Simulation summary

Calculations on Sr5NpN5 [C2] with r2SCAN meta-GGA yield an occupation n_6d per Np atom of 2.2, a VBM-referenced center of mass of the occupied Np 6d partial DOS of -2.29 eV, an occupation n_5f per Np atom of 3.8, a VBM-referenced center of mass of the occupied Np 5f partial DOS of -0.95 eV, an occupation n_2p per N atom of 4.4 and a VBM-referenced center of mass of the occupied N 2p partial DOS of -1.45 eV.
Calculations on C30H28N2O14Zn3 [P-1] with r²SCAN+rVV10 yield an occupation n_2p per C atom of 2.7, a VBM-referenced center of mass of the occupied C 2p partial DOS of -5.39 eV, an occupation n_2p per O atom of 4.8 and a VBM-referenced center of mass of the occupied O 2p partial DOS of -4.04 eV.
With r2SCAN meta-GGA, we obtain for La2W2N5 [P4/mmm] an occupation n_5d per La atom of 1.4, an EF-referenced center of mass of the occupied La 5d partial DOS of -3.92 eV, an occupation n_4f per La atom of 0.3, an EF-referenced center of mass of the occupied La 4f partial DOS of -2.57 eV, an occupation n_5d per W atom of 3.7 and an EF-referenced center of mass of the occupied W 5d partial DOS of -4.54 eV.
Calculations on Yb2RuH6 [Fm-3m] with r2SCAN meta-GGA yield an occupation n_1s per H atom of 1.1 and an EF-referenced center of mass of the occupied H 1s partial DOS of -5.96 eV.
Calculations on Zn3Ni5Fe16O32 [P1] with r²SCAN+U yield an occupation n_3d per Zn atom of 9.9, a VBM-referenced center of mass of the occupied Zn 3d partial DOS of -4.82 eV, an occupation n_3d per Ni atom of 8.2, a VBM-referenced center of mass of the occupied Ni 3d partial DOS of -2.75 eV, an occupation n_3d per Fe atom of 5.7 and a VBM-referenced center of mass of the occupied Fe 3d partial DOS of -6.16 eV.
With r2SCAN meta-GGA, we obtain for Zr6IrP2 [P-62m] an occupation n_4d per Zr atom of 3.1, an EF-referenced center of mass of the occupied Zr 4d partial DOS of -1.95 eV, an occupation n_5d per Ir atom of 7.8, an EF-referenced center of mass of the occupied Ir 5d partial DOS of -3.51 eV, an occupation n_3p per P atom of 3.8 and an EF-referenced center of mass of the occupied P 3p partial DOS of -3.84 eV.
With r²SCAN+U, we obtain for CaMg6VO8 [P4/mmm] an occupation n_3d per V atom of 3.6, a VBM-referenced center of mass of the occupied V 3d partial DOS of -1.26 eV, an occupation n_2p per O atom of 5.4 and a VBM-referenced center of mass of the occupied O 2p partial DOS of -4.66 eV.
Calculations on Ni5Pt2 [C2/c] with r2SCAN meta-GGA yield an occupation n_3d per Ni atom of 8.8, an EF-referenced center of mass of the occupied Ni 3d partial DOS of -2.14 eV, an occupation n_5d per Pt atom of 9.0 and an EF-referenced center of mass of the occupied Pt 5d partial DOS of -3.90 eV.
With r²SCAN+rVV10, we obtain for TlBiSeS [R3m] an occupation n_6s per Tl atom of 1.9, a VBM-referenced center of mass of the occupied Tl 6s partial DOS of -4.82 eV, an occupation n_6p per Tl atom of 1.0, an occupation n_6s per Bi atom of 2.0, a VBM-referenced center of mass of the occupied Bi 6s partial DOS of -10.48 eV and an occupation n_6p per Bi atom of 2.2.
With r2SCAN meta-GGA, we obtain for ScTaGa [P4/nmm] an occupation n_4p per Ga atom of 2.7 and an EF-referenced center of mass of the occupied Ga 4p partial DOS of -2.01 eV.
Calculations on Cs2PbZrO4 [Pmmn] with r2SCAN meta-GGA yield an occupation n_5p per Cs atom of 5.9, a VBM-referenced center of mass of the occupied Cs 5p partial DOS of -7.38 eV, an occupation n_6s per Pb atom of 1.7, a VBM-referenced center of mass of the occupied Pb 6s partial DOS of -5.67 eV, an occupation n_6p per Pb atom of 1.2 and a VBM-referenced center of mass of the occupied Pb 6p partial DOS of -2.36 eV.
With r2SCAN meta-GGA, we obtain for La3Ag2Al7 [R-3m] an occupation n_3p per Al atom of 2.2 and an EF-referenced center of mass of the occupied Al 3p partial DOS of -2.90 eV.
Calculations on YMnGaO5 [Pbam] with r²SCAN+U yield an occupation n_4p per Ga atom of 0.7, a VBM-referenced center of mass of the occupied Ga 4p partial DOS of -3.49 eV, an occupation n_2p per O atom of 4.9 and a VBM-referenced center of mass of the occupied O 2p partial DOS of -2.39 eV.
With r2SCAN meta-GGA, we obtain for MgAg2In [P4/mmm] an occupation n_4d per Ag atom of 9.8, an EF-referenced center of mass of the occupied Ag 4d partial DOS of -5.46 eV, an occupation n_5s per In atom of 1.4, an EF-referenced center of mass of the occupied In 5s partial DOS of -5.61 eV, an occupation n_5p per In atom of 2.6 and an EF-referenced center of mass of the occupied In 5p partial DOS of -3.32 eV.
Calculations on AgGa2O2(PO4) [C2/c] with r2SCAN meta-GGA yield an occupation n_4d per Ag atom of 9.9, a VBM-referenced center of mass of the occupied Ag 4d partial DOS of -1.22 eV, an occupation n_4s per Ga atom of 0.5, a VBM-referenced center of mass of the occupied Ga 4s partial DOS of -6.80 eV, an occupation n_4p per Ga atom of 0.8 and a VBM-referenced center of mass of the occupied Ga 4p partial DOS of -4.68 eV.
With r²SCAN+rVV10, we obtain for Ba2Rh2GeSi [P4mm] an occupation n_5p per Ba atom of 6.0, an EF-referenced center of mass of the occupied Ba 5p partial DOS of -14.12 eV, an occupation n_4d per Rh atom of 8.4, an EF-referenced center of mass of the occupied Rh 4d partial DOS of -3.07 eV, an occupation n_4s per Ge atom of 1.6 and an EF-referenced center of mass of the occupied Ge 4s partial DOS of -8.82 eV.